GGA-PBEsol predicts that Mo5Ge3 (space group I4/mcm, #140) (-1.5% uniaxial strain along [110]) has a density of states N(E) averaged over approximately EF ± 0.4 eV of 0.678 states/eV per atom, an E_strain of 3.458 meV atom⁻¹ and an axial stress under uniaxial loading (tensile positive) of -5.004 GPa.
r²SCAN predicts that LiSe (space group Cmce, #64) has a hole effective mass mh* harmonically averaged over directions of 0.746 m_0.
SOGGA predicts that Cu4Zn5 (space group I4/mmm, #139) (+1% biaxial strain in the (001) plane) has a density of states N(E) averaged over approximately EF ± 0.2 eV of 0.224 states/eV per atom.
r²SCAN gives Cd3ZnS2Te2 (space group R3m) (+1% biaxial strain in the (0001) plane) a computed direct band gap of 0.579 eV.
r2SCAN+rVV10 gives Ir2PtNi (space group P4/mmm, #123) a density of states N(E) averaged over approximately EF ± 0.2 eV of 1.128 states/eV per atom and a Fermi velocity averaged over the Fermi surface of 3.995 10⁵ m/s.
HSE gives Pb2STe (space group P2/m, #10) a mean atomic volume of 30.9 Å3/atom.
GGA-PBEsol gives Li4CrFe3O8 (space group P2/m) (remark: doubtful) a mean atomic volume of 8.1 Å3/atom.
LDA gives C2H5N3O3 (space group Cc, #9) a computed direct band gap of 3.256 eV.
MN12-SX gives HgZn3S4 (space group P3m1, #156) (+2% biaxial strain in the (0001) plane) a computed bandgap energy of 1.78 eV.
MACE-MPA-0 (machine-learned potential) gives Nb3Co3Pt2 (space group Pmm2, #25) (remark: without LO-TO splitting) a top zone-centre optical mode of 286 cm-1.
r²SCAN gives WAs (space group Pnma, #62) (+1% biaxial strain in the (001) plane) a mean atomic volume of 16.5 Å3/atom.
PBEsol+DMFT predicts that Sr2NiI (space group P21/m, #11) has a max. long-lived d moment (PM state) of 0.000 μ_B, a largest instantaneous d-electron local moment of 0.448 μ_B and a quasiparticle mass renormalization of 1.001.
r²SCAN predicts that RuRh2In3 (space group I4/mmm, #139) (+2.25% biaxial strain in the (001) plane, other dimensions held) has an average distance from each atom to its closest neighbor of 2.810 Å, a minimum distance from Rh to its nearest neighbors of 2.810 Å and a longest Rh bond length in the first coordination shell of 2.826 Å.
LDA gives MgInBr3 (space group Pnma, #62) an electron effective mass m* of 0.49 m_0.
HSE gives Ba3SrMg2Si4O14 (space group Cm, #8) (+3% uniaxial strain along [010], other dimensions held) a computed direct band gap of 6.198 eV, an E_strain of 6.237 meV atom⁻¹ and an axial stress under uniaxial loading (tensile positive) of 4.744 GPa.
r2SCAN+D3(BJ) predicts that C18H10Cl2 (space group P-1, #2) has a wavenumber of the lowest-lying optical phonon at the Brillouin zone centre (negative if imaginary) of 25.05 cm-1.